Simulation summary

harmonic transition-state theory on r²SCAN+rVV10//rev-vdW-DF2 gives CO<sub>2</sub>* → CO* + O* on Ru(10-15) with 8.9 × 10¹⁴ O atoms/cm² present beforehand (1.35 nm² of surface per periodic cell) (remark: the same calculation in rev-vdW-DF2 missed its lab check on clean surfaces' barriers; the layer rearranges into a higher form than its reference, and a lower one may exist; the barrier may be too high, as the path starts above the reactants' lowest state; the search may have missed a lower arrangement of the layer) a log10 of the backward rate constant in site⁻¹ s⁻¹ at 300 °C and unit coverages of 5.0.
harmonic transition-state theory on rev-vdW-DF2 gives the reaction SiIOH* → SiOH* + I* on Si-terminated tetragonal MoSi2(112) (remark: this method missed its lab check on barriers; the surface itself rearranges) a log10 of the backward rate constant in site⁻¹ s⁻¹ at 300 °C and unit coverages of 9.2.
harmonic transition-state theory on RPBE//rev-vdW-DF2 gives the dissociation of Zn(acac)* into Zn* and acac* on Mo(110) (acac: acetylacetonate) (remark: no saddle, as the path falls straight to the products; a reactant or product has no intact minimum) a log10 of the backward rate constant in site⁻¹ s⁻¹ at 300 °C and unit coverages of 8.9.
harmonic transition-state theory on r²SCAN+rVV10//rev-vdW-DF2 predicts that SiBrN(CH<sub>3</sub>)<sub>2</sub>(a) → N(CH<sub>3</sub>)<sub>2</sub>(a) + SiBr(a) on the Si-terminated (111) surface of TiSi<sub>2</sub> with the C54 structure (remark: the same calculation in rev-vdW-DF2 missed its lab check on barriers; a lower minimum than the products' lies just after the saddle) has a log10 of the backward rate constant in site⁻¹ s⁻¹ at 300 °C and unit coverages of 8.7.